Simulation summary

| formula | system | method | remark | result |
|---|---|---|---|---|
| amorphous In-Zn oxide (In:Zn = 1:5) | Zn atom (with a share of the trapped electrons; neighbours O at 1.96, 1.98 and 1.99 Å; nearest metal Zn at 2.34 Å; 4.86 Å from the defect) at interstitial H (charge -1; as a hydroxyl; nearest metals Zn at 2.3 Å, Zn at 2.3 Å, Zn at 2.6 Å, In at 2.6 Å and In at 2.6 Å) | LAK on r2SCAN geometries | such values missed their lab check; a learned potential made the glass; metals trap two of the electrons, and in HSE06 such forms are almost never as stable as charge +1 | C_Q (e²qQ/h) of ⁶⁷Zn 9.6 MHz; quadrupole asymmetry parameter η 0.85 |
| amorphous indium zinc oxide with an atomic In:Zn ratio of 1:3 | Zn atom (bonded to 4 O at 1.90 to 2.21 Å), defect-free, quenched sample 5 | HSE06 on r2SCAN geometries | such values missed their lab check; a learned potential made the glass | C_Q (e²qQ/h) of ⁶⁷Zn -30.2 MHz |
| amorphous gallium zinc oxide with an atomic Ga:Zn ratio of 1:5 | Zn atom (bonded to 4 O at 1.96 to 2.09 Å), defect-free, quenched sample 7 | HSE06 on r2SCAN geometries | such values missed their lab check; a learned potential made the glass | C_Q (e²qQ/h) of ⁶⁷Zn 18.7 MHz |
| amorphous Ga-Zn oxide (Ga:Zn = 1:2) | Zn atom (bonded to 4 O; 2.95 Å from the defect) at interstitial H (charge -1; as a hydroxyl; nearest metals Zn at 2.4 Å, Zn at 2.4 Å, Zn at 2.7 Å, Zn at 2.9 Å and Ga at 3.3 Å) | LAK on r2SCAN geometries | such values missed their lab check; a learned potential made the glass; metals trap two of the electrons, and in HSE06 such forms are almost never as stable as charge +1; includes a lasting rearrangement of the glass | C_Q (e²qQ/h) of ⁶⁷Zn 18.4 MHz |
| amorphous InGaZnO₄ cooled from the melt at 3 K/ps | Zn atom (bonded to 4 O; 3.30 Å from the defect) at an O vacancy (charge +2; the missing O was bonded to 2 In and 2 Zn; nearest metals Zn at 2.1 Å, In at 2.2 Å, In at 2.3 Å, Zn at 2.5 Å and Ga at 2.7 Å) | HSE06 on r2SCAN geometries | such values missed their lab check; a learned potential made the glass; includes a lasting rearrangement of the glass | C_Q (e²qQ/h) of ⁶⁷Zn 21.2 MHz |
| amorphous In-Ga-Zn oxide (In:Ga:Zn = 4:2:3) | Zn atom (bonded to 4 O; to 5 O without the defect; 2.06 Å from the defect) at an O vacancy (charge 0; the missing O was bonded to 2 In and 2 Zn; nearest metals Zn at 1.8 Å, In at 1.9 Å, Zn at 2.1 Å, In at 2.4 Å and Ga at 3.4 Å) | HSE06 on r2SCAN geometries | such values missed their lab check; a learned potential made the glass | C_Q (e²qQ/h) of ⁶⁷Zn 24.4 MHz |
| a-In–Ga–Zn–O with cation ratio In:Ga:Zn = 3:2:1 | Zn atom (bonded to 4 O; 3.39 Å from the defect) at an O vacancy holding one H (charge -1; as H on metal; the missing O was bonded to 2 In and 1 Ga; nearest metals In at 1.9 Å, In at 2.1 Å, Ga at 2.4 Å, Ga at 3.3 Å and Ga at 3.4 Å) | HSE06 on r2SCAN geometries | such values missed their lab check; a learned potential made the glass; it may ionize in a larger cell; metals trap two of the electrons, and in HSE06 such forms are almost never as stable as charge +1 | C_Q (e²qQ/h) of ⁶⁷Zn 7.5 MHz |
| amorphous indium zinc oxide with an atomic In:Zn ratio of 2:1 | Zn atom (bonded to 4 O; 3.59 Å from the defect) at an O vacancy (charge 0; the missing O was bonded to 3 In and 1 Zn; nearest metals In at 1.2 Å, In at 2.2 Å, In at 2.4 Å, Zn at 2.6 Å and In at 3.6 Å) | DFT (r2SCAN) | such values missed their lab check; a learned potential made the glass; it may ionize in a larger cell | C_Q (e²qQ/h) of ⁶⁷Zn 22.2 MHz; quadrupole asymmetry parameter η 0.82 |
| amorphous gallium zinc oxide with an atomic Ga:Zn ratio of 1:1 | Zn atom (bonded to 4 O; 3.41 Å from the defect) at an O vacancy (charge +2; the missing O was bonded to 2 Ga and 1 Zn; nearest metals Ga at 1.6 Å, Ga at 2.0 Å, Zn at 2.0 Å, Zn at 3.0 Å and Zn at 3.4 Å) | HSE06 on r2SCAN geometries | such values missed their lab check; a learned potential made the glass; includes a lasting rearrangement of the glass | C_Q (e²qQ/h) of ⁶⁷Zn -13.3 MHz |
| amorphous indium zinc oxide with an atomic In:Zn ratio of 1:2 | Zn atom (bonded to 4 O; to 5 O without the defect; 2.98 Å from the defect) at interstitial H (charge +1; as a hydroxyl; nearest metals Zn at 2.3 Å, In at 2.7 Å, Zn at 2.8 Å, In at 2.9 Å and Zn at 3.0 Å) | HSE06 on r2SCAN geometries | such values missed their lab check; a learned potential made the glass; includes a lasting rearrangement of the glass | C_Q (e²qQ/h) of ⁶⁷Zn 13.1 MHz |
| amorphous indium zinc oxide with an atomic In:Zn ratio of 1:1 | Zn atom (bonded to 5 O; 3.00 Å from the defect) at interstitial H (charge -1; as H on metal; nearest metals In at 1.8 Å, In at 1.9 Å, Zn at 2.9 Å, Zn at 3.0 Å and Zn at 3.2 Å) | HSE06 on r2SCAN geometries | such values missed their lab check; a learned potential made the glass; usually not the lowest form at this charge | C_Q (e²qQ/h) of ⁶⁷Zn 25.5 MHz |
| a-In–Ga–Zn–O with cation ratio In:Ga:Zn = 1:1:4 | Zn atom (bonded to 4 O; 2.71 Å from the defect) at an O vacancy with one H 4.2 Å away (charge -1; as H on metal; the missing O was bonded to 4 Zn; the metals nearest to the vacant site are Zn at 1.5 Å, Zn at 1.7 Å, In at 2.1 Å, Zn at 2.7 Å and Zn at 3.3 Å) | LAK on r2SCAN geometries | such values missed their lab check; a learned potential made the glass; it may ionize in a larger cell; metals trap two of the electrons, and in HSE06 such forms are almost never as stable as charge +1 | C_Q (e²qQ/h) of ⁶⁷Zn 28.5 MHz |
| a-In–Ga–Zn–O with cation ratio In:Ga:Zn = 1:3:6 | Zn atom (bonded to 5 O at 1.97 to 2.40 Å), defect-free, quenched sample 5 | DFT (r2SCAN) | such values missed their lab check; a learned potential made the glass | C_Q (e²qQ/h) of ⁶⁷Zn 12.2 MHz; quadrupole asymmetry parameter η 0.36 |
| amorphous gallium zinc oxide with an atomic Ga:Zn ratio of 2:1 | Zn atom (bonded to 4 O; 4.00 Å from the defect) at interstitial H (charge +1; as a hydroxyl; nearest metals Zn at 2.4 Å, Ga at 2.4 Å, Ga at 2.5 Å, Zn at 2.6 Å and Ga at 2.7 Å) | DFT (r2SCAN) | such values missed their lab check; a learned potential made the glass | C_Q (e²qQ/h) of ⁶⁷Zn 17.3 MHz; quadrupole asymmetry parameter η 0.67 |
| amorphous In-Zn oxide (In:Zn = 5:1) | Zn atom (bonded to 5 O; 3.37 Å from the defect) at an O vacancy holding one H (charge -1; as H on metal; the missing O was bonded to 4 In; nearest metals In at 1.7 Å, In at 2.4 Å, In at 2.4 Å, In at 2.8 Å and Zn at 3.4 Å) | DFT (r2SCAN) | such values missed their lab check; a learned potential made the glass; metals trap two of the electrons, and in HSE06 such forms are almost never as stable as charge +1 | C_Q (e²qQ/h) of ⁶⁷Zn -28.5 MHz; quadrupole asymmetry parameter η 0.76 |
| amorphous In-Ga-Zn oxide (In:Ga:Zn = 4:1:1) | Zn atom (neighbours O at 1.86, 1.91, 2.01 and 2.17 Å; nearest metal In at 3.10 Å; 3.87 Å from the defect) at interstitial H (charge +1; as a hydroxyl; nearest metals Ga at 2.7 Å, Ga at 2.7 Å, In at 2.8 Å, In at 2.8 Å and In at 3.0 Å) | HSE06 on r2SCAN geometries | such values missed their lab check; a learned potential made the glass | C_Q (e²qQ/h) of ⁶⁷Zn -27.9 MHz; quadrupole asymmetry parameter η 0.70 |